BEEF-vdW run on Pd2Cu2InSn(100) [I4mm], 5.6 Å film finished: electron work function = 4.5 eV
DFT-PBEsol run on Sc2PdSi2(100) [P4/mbm], 12.6 Å film finished: electron work function = 3.7 eV
DFT-PBEsol run on Y2Pd2Ga(101) [P4/mbm], 11.5 Å film finished: electron work function = 3.3 eV
DFT-PBEsol run on Zr4Ru(101) [I4/m], 12.1 Å film finished: electron work function = 3.3 eV
DFT (LDA) run on ScIr2Ga4(0001) [R-3m], 20.7 Å film finished: electron work function = 4.4 eV
DFT-HSE06 run on Au2SiTe4(101) [I-42m], 15.6 Å film finished: electron work function = 5.2 eV
DFT-PBEsol run on Ca3Mg2Ag(110) [P4/mmm], 10.5 Å film finished: electron work function = 3.0 eV
DFT-PBEsol run on RhPtGe(110) [F-43m], 6.1 Å film finished: electron work function = 5.2 eV
v2-sregTM run on Hf4Fe, thin film exposing the (100) face, about 12 Å thick, with Zr for the outermost Hf finished: electron work function = 3.6 eV
DFT-r2SCAN run on LaPtBN(100) [P4/nmm], 5.7 Å film finished: electron work function = 2.9 eV
DFT-HSE06 run on Mg3Y2Au4, (10-10) film, about 8 Å thick (on the ordered crystal's own axes), with Ag for the outermost Au finished: electron work function = 3.3 eV
DFT-r2SCAN run on Zr3Fe [Cmcm], (100) surface, 6.5 Å film (remark: doubtful: the cells may be in different spin or electronic states, so their differences needn't come from the stated change) finished: electron work function = 3.3 eV
vdW-DF-cx run on Au4Sn2Bi3 [C2/m], (110) surface, 7.9 Å film finished: electron work function = 4.4 eV
DFT-PBEsol run on TbTiSi(100) [P4/nmm], 4.0 Å film finished: electron work function = 3.2 eV
SCAN+rVV10 run on CrIr2, thin film exposing the (001) face, about 8 Å thick ({0001} on the underlying hexagonal axes) finished: electron work function = 5.4 eV
r²SCAN+SOC run on SrCaInN [Cmcm], (001) surface, 7.4 Å film finished: electron work function = 3.1 eV